crystal & symmetry & case & method & result & observed \\
\hline
Mg$_{3}$VN$_{2}$Se$_{2}$ & No. 14 & - & r2SCAN+rVV10 & formation energy -1.28 eV per atom & - \\
Cu$_{3}$SiO$_{5}$ & No. 121 & - & r2SCAN meta-GGA & magnetic moment per atom 0.00 Bohr magnetons per atom & - \\
SnZrHfO6 & P42nm, #102 & - & r2SCAN+rVV10 & theoretical density 7.18 g/cm3; E$_{hull}$ (compound itself excluded from the hull) 66 meV/atom; E$_{coh}$ 6.83 eV per atom & - \\
BaTmCuFeO$_{5}$ & No. 99 & - & r2SCAN+U & theoretical density 7.35 g/cm3; E$_{hull}$ (compound itself excluded from the hull) -5 meV/atom & - \\
Ta$_{4}$Si & No. 13 & - & PET-MAD, harmonic, on a structure that the potential relaxed and DFT didn't & MLIP-predicted lowest ω$_{opt}$(Γ) (< 0 if imaginary) 35 1/cm; MLIP highest zone-center phonon frequency without the non-analytical correction 418 1/cm; MLIP-predicted frequency of the softest cell-doubling mode (negative for an unstable mode) 18 1/cm; wavenumber of the largest imaginary mode from a machine-learned force field (written as negative, 0 if absent) 0 1/cm; highest phonon frequency from a machine-learned interatomic potential 418 1/cm; MLIP-predicted mean phonon wavenumber 170 1/cm & - \\
Ti$_{2}$VTeSe$_{4}$ & No. 2 & - & r2SCAN+rVV10 & theoretical density 5.61 g/cm3; E$_{hull}$ (compound itself excluded from the hull) 14 meV/atom; E$_{coh}$ 4.67 eV per atom; DOS(E$_{F}$) 0.30 per eV per atom & - \\
Ru$_{4}$GeAs$_{3}$ & No. 146 & - & r2SCAN meta-GGA & theoretical density 9.37 g/cm3; E$_{hull}$ (compound itself excluded from the hull) 170 meV/atom; E$_{coh}$ 4.86 eV per atom; DOS(E$_{F}$) 0.60 per eV per atom & - \\
Ag2HfGeO5 & C2/m & no spin & r2SCAN meta-GGA & formation energy -1.88 eV per atom & - \\
Y$_{12}$Fe$_{5}$Pb & No. 71 & - & r2SCAN meta-GGA & formation energy -0.05 eV per atom & - \\
Ni$_{3}$Bi$_{2}$S$_{2}$ & No. 12 & - & r2SCAN meta-GGA & theoretical density 8.48 g/cm3; E$_{hull}$ (compound itself excluded from the hull) -10 meV/atom; E$_{coh}$ 3.81 eV per atom; DOS(E$_{F}$) 0.29 per eV per atom & Ni3Bi2S2 (parkerite, Pmc21): density 8.4 g/cm³ \\
FeCo3 & P-6m2 & (10-10) surface & r2SCAN meta-GGA & surface energy γ 2.24 J/m^2 & - \\
In$_{12}$P$_{10}$S$_{3}$ & No. 9 & - & r2SCAN+rVV10 & magnetic moment per atom 0.00 Bohr magnetons per atom & - \\
NiB$_{3}$ & No. 2 & - & r2SCAN meta-GGA & atomic volume 7.9 A^3/atom & - \\
RuTaO$_{5}$ & No. 55 & - & r2SCAN meta-GGA & theoretical density 7.14 g/cm3; E$_{hull}$ (compound itself excluded from the hull) 99 meV/atom; E$_{coh}$ 6.03 eV per atom & - \\
manganese thiochromite & No. 12 & - & r2SCAN meta-GGA & theoretical density 3.91 g/cm3; E$_{hull}$ (compound itself excluded from the hull) 32 meV/atom; E$_{coh}$ 4.22 eV per atom & - \\
K2Na3B3 & I4/mmm & - & r2SCAN meta-GGA & atomic volume 33.5 A^3/atom & - \\
SrIn$_{2}$Bi & No. 123 & - & r2SCAN meta-GGA & magnetic moment per atom 0.00 Bohr magnetons per atom & - \\
TaReB & No. 46 & - & r2SCAN meta-GGA & lowest zone-center optical phonon frequency -135 1/cm; highest Γ-point phonon frequency without LO–TO splitting 588 1/cm & - \\
Cu$_{2}$ZrGeO$_{6}$ & No. 12 & - & r2SCAN meta-GGA & theoretical density 5.15 g/cm3; E$_{hull}$ (compound itself excluded from the hull) 55 meV/atom; E$_{coh}$ 5.37 eV per atom & - \\
RuFeV2As2 & P21/m, #11 & - & r2SCAN meta-GGA & shear modulus G 79 GPa; modulus of elasticity in tension 201 GPa & - \\
Tl$_{4}$SnS$_{3}$ & No. 33 & - & r2SCAN+rVV10 & formation energy -0.45 eV per atom & - \\
IrCuSi$_{2}$ & No. 187 & - & r2SCAN meta-GGA & atomic volume 14.7 A^3/atom & - \\
CoSc2ZrO6 & Pna21 & - & r2SCAN+U & formation energy -3.32 eV per atom & - \\
NaAgPdSe$_{2}$ & No. 36 & - & HSE06 hybrid DFT & computed lowest direct bandgap 1.39 eV & - \\